Q: What does TM give for a neutral vacant chlorine site (Va_Cl) in Cs2HfF4Cl2 (C2/m, no. 12) (36-atom host supercell, chemical potentials taken from the elemental phases) (remark: doubtful: it includes the strain energy of another functional's geometry)?
A: The formation energy is 4.58 eV.

Q: What does optB86b-vdW give for a neutral yttrium interstitial (Y_i) in Y4AlS3 (Cmmm, no. 65) (32-atom host supercell, chemical potentials taken from the elemental phases) (remark: doubtful: it includes the strain energy of another functional's geometry)?
A: The formation energy is 3.87 eV.

Task: estimate the r2SCAN result for a neutral palladium-on-germanium antisite defect (Pd_Ge) (site 1 of 3) in La2Pd3TiGe4 (P-4m2, no. 115) (30-atom host supercell, chemical potentials taken from the elemental phases).
Answer: formation energy 0.40 eV

Q: What does PBEsol give for a neutral mercury-on-cadmium antisite defect (Hg_Cd) (site 1 of 4) in MgCd4HgS6 (Cm, no. 8) (36-atom host supercell, chemical potentials taken from the elemental phases)?
A: The formation energy is 0.92 eV.

Q: What does r2SCAN give for a neutral Mo vacancy in Nb2W3MoC6 (Pmm2) (48-atom cell, from the pure elements)?
A: The formation energy is 5.16 eV.

Q: What does r²SCAN+SOC give for a neutral antimony-on-palladium antisite defect (Sb_Pd) (site 2 of 3) in Sr3Pd4Sb4 (Pmmm, no. 47) (33-atom host supercell, chemical potentials taken from the elemental phases) (remark: doubtful: it includes the strain energy of another functional's geometry)?
A: The formation energy is 1.62 eV.

Task: estimate the LDA result for a neutral Ca vacancy in CaHe2ZrF6 (Fm-3m) (40-atom cell, from the pure elements) (remark: doubtful: it includes the strain energy of another functional's geometry).
Answer: formation energy 16.17 eV

Task: estimate the HSE06 result for a neutral Si vacancy (site 2 of 2) in keatite (SiO2) (P43212) (36-atom cell, Si-rich).
Answer: formation energy 16.62 eV

Task: estimate the r²SCAN+D3(BJ) result for a neutral S vacancy in ScSeS (P-1) (36-atom cell, from the pure elements) (remark: doubtful: it includes the strain energy of another functional's geometry).
Answer: formation energy 2.89 eV

Task: estimate the HSE06 result for a neutral vacant cadmium site (Va_Cd) (site 2 of 3) in Cd2HgTe3 (P-4m2, no. 115) (24-atom host supercell, chemical potentials taken from the elemental phases) (remark: doubtful: it includes the strain energy of another functional's geometry).
Answer: formation energy 3.28 eV

Q: What does r2SCAN give for a neutral vacant tungsten site (Va_W) (site 4 of 4) in V5W11 (P4/mmm, no. 123) (32-atom supercell, V-rich conditions)?
A: The formation energy is 4.13 eV.

Q: What does rev-vdW-DF2 give for a neutral vacant calcium site (Va_Ca) (12-fold site) in Ca3Pt2Ga9 (C2/m, no. 12) (28-atom host supercell, chemical potentials taken from the elemental phases) (remark: doubtful: it includes the strain energy of another functional's geometry)?
A: The formation energy is 2.18 eV.

Q: What does SG4 give for a neutral vacant hafnium site (Va_Hf) in HfZrCSb (P-3m1, no. 164) (32-atom host supercell, chemical potentials taken from the elemental phases) (remark: doubtful: it includes the strain energy of another functional's geometry)?
A: The formation energy is 4.25 eV.

Q: What does TM give for a neutral vacant aluminum site (Va_Al) (next to 9 Al and 3 Ti) in TiAl3 (R-3m, no. 166) (36-atom supercell, Ti-rich conditions) (remark: doubtful: it includes the strain energy of another functional's geometry)?
A: The formation energy is 2.01 eV.

Q: What does r2SCAN give for a neutral aluminum-on-magnesium antisite defect (Al_Mg) (next to 12 Mg) in Mg14CuAl (P-6m2, no. 187) (48-atom host supercell, chemical potentials taken from the elemental phases)?
A: The formation energy is -0.06 eV.

Q: What does LDA give for a neutral vacant aluminum site (Va_Al) (site 2 of 3) in In2Al3P5 (Cm, no. 8) (30-atom host supercell, chemical potentials taken from the elemental phases) (remark: doubtful: it includes the strain energy of another functional's geometry)?
A: The formation energy is 5.19 eV.

Task: estimate the r²SCAN+SOC result for a neutral vacant aluminum site (Va_Al) (6-fold site) in Ir2Al3 (P-3m1, no. 164) (45-atom supercell, Al-rich conditions).
Answer: formation energy 3.23 eV

Q: What does MACE-MPA-0 (machine-learned potential) give for a neutral rhodium-on-sulfur antisite defect (Rh_S) (site 2 of 4) in kingstonite (Rh3S4) (C2/m, no. 12) (42-atom supercell, S-rich conditions)?
A: The formation energy is 3.55 eV.

Q: What does r2SCAN give for a neutral lanthanum interstitial (La_i) in La8SiSb5 (I-4, no. 82) (28-atom host supercell, chemical potentials taken from the elemental phases)?
A: The formation energy is 2.15 eV.

Task: estimate the r²SCAN+D4 result for a neutral Be vacancy in BeH2 (I-42d) (48-atom cell, Be-rich) (remark: doubtful: it includes the strain energy of another functional's geometry).
Answer: formation energy 2.51 eV

Q: What does r²SCAN+D3(BJ) give for a neutral vacant tin site (Va_Sn) in MgSn2O3 (Pmmn, no. 59) (24-atom host supercell, chemical potentials taken from the elemental phases) (remark: doubtful)?
A: The formation energy is 2.32 eV.

Q: What does HSE06 give for a neutral Hf vacancy in HfZrGe2As2 (P4mm) (24-atom cell, from the pure elements) (remark: doubtful: it includes the strain energy of another functional's geometry)?
A: The formation energy is 5.57 eV.

Q: What does HSE06 give for a neutral vacant palladium site (Va_Pd) (site 2 of 5) in NbPd14Al (P4/mmm, no. 123) (32-atom host supercell, chemical potentials taken from the elemental phases) (remark: doubtful: it includes the strain energy of another functional's geometry)?
A: The formation energy is 1.38 eV.

Task: estimate the HSE06 result for a neutral vacant gold site (Va_Au) in ScIrAu2 (P4/mmm, no. 123) (32-atom host supercell, chemical potentials taken from the elemental phases) (remark: doubtful: it includes the strain energy of another functional's geometry).
Answer: formation energy 1.72 eV

Q: What does PBEsol give for a neutral indium-on-arsenic antisite defect (In_As) in InGa2N2As (P3m1, no. 156) (24-atom host supercell, chemical potentials taken from the elemental phases)?
A: The formation energy is 1.30 eV.

Q: What does PBEsol give for a neutral Ge vacancy (site 11 of 12) in SnGe12Si3 (P3m1) (64-atom cell, from the pure elements) (remark: doubtful)?
A: The formation energy is 2.19 eV.

Q: What does LAK give for the neutral argon interstitial (Ar_i) in B1 PbSe (32-atom supercell, Pb-rich conditions) (remark: doubtful: it includes the strain energy of another functional's geometry)?
A: The formation energy is 3.32 eV.

Task: estimate the vdW-DF2 result for the neutral oxygen interstitial (O_i) in Nb5Au2 (I4/mmm, no. 139) (35-atom supercell, Nb-rich conditions) (remark: doubtful: it includes the strain energy of another functional's geometry).
Answer: formation energy -2.94 eV

Q: What does PET-OMat-S (machine-learned potential) give for a neutral vacant silicon site (Va_Si) (site 1 of 2) in W2TiSi2C5 (P3m1, no. 156) (40-atom host supercell, chemical potentials taken from the elemental phases)?
A: The formation energy is 4.11 eV.

Q: What does HSE06 give for the neutral xenon interstitial (Xe_i) in La5Pb3Se (P6_3/mcm, no. 193) (36-atom host supercell, chemical potentials taken from the elemental phases) (remark: doubtful: it includes the strain energy of another functional's geometry)?
A: The formation energy is 4.60 eV.

Q: What does PET-OMat-S (machine-learned potential) give for a neutral vacant aluminum site (Va_Al) in ScAlN2 (Pmc2_1, no. 26) (32-atom host supercell, chemical potentials taken from the elemental phases) (remark: doubtful: it relaxed to a cell whose proportions differ from the given one's by over 8%)?
A: The formation energy is 7.80 eV.

Task: estimate the SevenNet-l3i5 (machine-learned potential) result for a neutral Tl vacancy in TlSbO3 (R-3) (30-atom cell, from the pure elements).
Answer: formation energy 1.89 eV